We ran GGA-PBEsol on orthorhombic ordered LaSb0.2P0.8 (Immm, orthorhombic) and found that its incompressibility is 72 GPa.
When tetragonal BeOsGe (I4mm, tetragonal) is calculated with PET-OMat-S (machine-learned potential), the incompressibility is 210 GPa.
When Hf4RuAlC2 (P-6m2) is calculated with GGA-PBEsol, the incompressibility is 165 GPa.
When HgZn5S5Se (P3m1) is calculated with GGA-PBEsol, the incompressibility is 72 GPa.
When HfZrMoRh (F-43m) is calculated with HSE06 hybrid DFT, the incompressibility is 181 GPa.
When rhombohedral Zn2ScIn3O8 (R-3m, rhombohedral) is calculated with MACE-MPA-0 (machine-learned potential), the incompressibility is 139 GPa.
When BaCaMg6La4 (I4/mmm) is calculated with GGA-PBEsol, the incompressibility is 30 GPa.
When tetragonal CrRh4 (I4/m, tetragonal) is calculated with GGA-PBEsol, the incompressibility is 260 GPa.